First-principles data

MACE-MPA-0 (machine-learned potential) gives beta-tin Si [I41/amd] an energy relative to the lonsdaleite phase of 286.4 meV per atom.
GFN1-xTB (tight binding) predicts that 4H-Ge (initial space group P63/mmc) has an energy relative to the lonsdaleite phase of -3.37 meV per atom.